tetragonal GaAl6Sb7 (I-4m2, no. 119) by PET-OMat-S (machine-learned potential) -> bulk modulus 49 GPa
Nd2AuZnSi2 (P-6m2) by SevenNet-0 (machine-learned potential) -> bulk modulus 83 GPa
rhombohedral GdGa3O6 (R3, no. 146) by MACE-MPA-0 (machine-learned potential) -> bulk modulus 156 GPa
cubic NiCuTe (F-43m, no. 216) by LDA -> bulk modulus 132 GPa
monoclinic Cs2Al2P2S (C2/m, no. 12) by HSE12s+SOC -> bulk modulus 30 GPa
tetragonal Na2Fe2OS2 (I4/mmm, no. 139) by GGA-PBEsol -> bulk modulus 46 GPa
hexagonal SrZnSn (P6_3/mmc, no. 194) by PET-OMAD-S (machine-learned potential) -> bulk modulus 41 GPa
rhombohedral V2In2N (R-3m, no. 166) by MACE-MPA-0 (machine-learned potential) (remark: doubtful: the cell is unstable against strain in DFT) -> bulk modulus 94 GPa
rhombohedral LuScB2O6 (R-3, no. 148) by GGA-PBEsol -> bulk modulus 164 GPa
K4HClBr2 (P2/m) by GGA-PBEsol -> bulk modulus 15 GPa
monoclinic Ca3La3AlGa2Si3 (C2, no. 5) by PET-OMat-S (machine-learned potential) -> bulk modulus 52 GPa
monoclinic SbTe2Se3 (Pm, no. 6) by PET-OMAD-S (machine-learned potential) -> bulk modulus 45 GPa
orthorhombic Mg2CdHgSSe3 (Amm2, no. 38) by SG4 -> bulk modulus 51 GPa
tetragonal Ag2Zr2Zn (I4/mmm, no. 139) by PET-MAD-S 1.6 (machine-learned potential) -> bulk modulus 97 GPa
TiNb2Au9 (P-3m1) by MACE-MPA-0 (machine-learned potential) -> bulk modulus 147 GPa
cubic Zr3VO (Pm-3m, no. 221) by PET-OMat-S (machine-learned potential) -> bulk modulus 115 GPa